| crystal | symmetry | theory | result |
|---|---|---|---|
| NaAuSe2 | P21/c | r2SCAN+rVV10 | E_f -0.59 eV per atom |
| Zr7Be2Te2 | Imm2 | r²SCAN | K_0 103 GPa |